Calculated properties

gallium(III) arsenide (F-43m, cubic), triaxial tension, σ<sub>1</sub> = σ<sub>2</sub> = σ<sub>3</sub>
functional: r2SCAN meta-GGA
shortest Ga–As bond length at peak stress among bonds present in the unstrained crystal: 2.8 Å
max. Ga-As interatomic distance at max. stress (zero-strain neighbor list): 2.80 Å